First-principles data

Compound	System	Method	Remark	⁶⁷Zn NQCC (C_Q) [MHz]
amorphous InGaZnO4	Zn atom (bonded to 4 O; 2.22 Å from the defect) at interstitial H (charge -1; as a hydroxyl; nearest metals Zn at 2.2 Å, Zn at 2.3 Å, Ga at 2.4 Å, In at 2.7 Å and In at 3.0 Å)	LAK on r2SCAN geometries	such values missed their lab check; a learned potential made the glass; it may ionize in a larger cell; metals trap two of the electrons, and in HSE06 such forms are almost never as stable as charge +1; includes a lasting rearrangement of the glass	19.3